Computed values

Task: estimate the AM05 result for a BaMgPdSr(11-20) slab (space group R3m, No. 160) (thickness t = 9.1 Å).
Answer: work function Φ 1.80 eV

Task: estimate the HISS result for the (100) surface of Au8Ag3 (space group C2/m) (13.2 Å film).
Answer: density of states within about 0.2 eV of the Fermi energy 0.206 states/eV per atom

Task: estimate the r²SCAN result for a neutral magnesium monovacancy (VMg) in Cr3GaMg2S8 (space group R-3m, No. 166) (28 atoms/cell) (remark: not the ground state).
Answer: calculated width of the largest electronic gap close to EF 0.656 eV and calculated energy gap between occupied and unoccupied states 0.038 eV

Q: What does r²SCAN give for an ordered Zr0.4Ti0.6N(010) slab (space group Immm, No. 71) (thickness t = 8.8 Å)?
A: The work function Φ is 2.37 eV.

Q: What does BEEF-vdW give for hafnium-site nickel (NiHf) (4-fold site) in Ge2Hf3 (space group P4/mbm, No. 127) (1-in-18 replacement) (remark: doubtful: it includes the strain energy of another functional's geometry)?
A: The energy of substitution is 1.40 eV.

Q: What does r²SCAN+SOC give for a neutral Rh vacancy in RhHg2 (space group P4/mmm) (24-atom cell, Rh-rich)?
A: The formation energy E_f is 0.72 eV.

Task: estimate the HSE06 result for the (001) surface of PtSbAs (space group P213) (6.2 Å film) (remark: doubtful: it includes the strain energy of another functional's geometry).
Answer: surface energy σ 0.89 J m-2

Q: What does r²SCAN give for Pd3Sn (space group I4/mmm, No. 139)?
A: The formation energy per atom is -0.49 eV/atom.

Q: What does vdW-DF2 give for a MoSiTa(100) slab (space group Pnma, No. 62) (thickness t = 10.2 Å)?
A: The work function Φ is 4.12 eV.

Task: estimate the sX-LDA result for Br2H2O2PbSr (space group Cm, No. 8).
Answer: calculated bandgap 3.89 eV

Q: What does PBEsol give for MnNi5Zn6 (space group Immm, No. 71)?
A: The mean atomic volume is 11.7 Å³/atom.

Task: estimate the HSE06 result for a neutral palladium-on-tungsten antisite defect (PdW) in Pd2W (space group Immm, No. 71) (27-atom cell, Pd-rich growth conditions) (remark: doubtful: it includes the strain energy of another functional's geometry).
Answer: formation energy E_f -0.17 eV